1. surface-hydroxylated m-HfO2(-111) (2.3 OH_t and 2.3 OH_br per nm²), Cl atom (bonded to W) of intact adsorbed WCl6, coverage 0.76 per nm²: HSE06 ΔSCF on r2SCAN+rVV10 geometries (remark: not checked against measurements; at best metastable, as a reacted form is lower; a bond of the surface opens; less sure, as electrons probably drifted into a level that the hole pulls down) Cl 2p3/2 BE shift (reference: Cl attached to W in WCl6 vapor) -2.01 eV